| formula | symmetry | case | theory | remark | result |
|---|---|---|---|---|---|
| Mo₂Ta (110) | No. 123 | 9.0 Å film | r2SCAN meta-GGA | - | surface energy 2.97 J m⁻² |
| Ga₂Zr (010) | No. 65 | 6.4 Å film | r2SCAN meta-GGA | doubtful | workfunction 4.02 eV |